Simulation summary

With HSE06+SOC, we obtain for free holes in Sr3TeSe2 in #164 a Seebeck coefficient at 600 K (doping 1e+18 per cm³) of 531 μV/K, a Seebeck coefficient at 600 K (doping 1e+19 per cm³) of 336 μV/K, a Seebeck coefficient at 600 K (doping 1e+20 per cm³) of 158 μV/K and a Seebeck coefficient at 600 K (doping 1e+21 per cm³) of 56 μV/K. Calculations on K6MnS4 in P63mc (at 300 K) with r2SCAN+rVV10 yield a lattice thermal conductivity within one 100 nm grain (a) of 1.0 W/(m K), a lattice thermal conductivity within one 100 nm grain (b) of 1.0 W/(m K) and a lattice thermal conductivity within one 100 nm grain (c) of 1.1 W/(m K). Calculations on MnSb2O6 in P-31m (at 600 K) with r2SCAN+U yield a lattice thermal conductivity within one 100 nm grain (a) of 4.5 W/(m K), a lattice thermal conductivity within one 100 nm grain (b) of 4.5 W/(m K) and a lattice thermal conductivity within one 100 nm grain (c) of 2.4 W/(m K). Calculations on Sr2Pd4ZnSi3 in P-4m2 with r2SCAN meta-GGA yield an electron phonon coupling lambda of 0.68, a three lowest branches share of lambda of 40 %, a superconducting temperature of 2.5 K, a superconducting temperature anisotropic of 2.7 K, a superconducting temperature by McMillan's formula of 3.0 K and a superconducting temperature by Allen and Dynes formula of 3.1 K.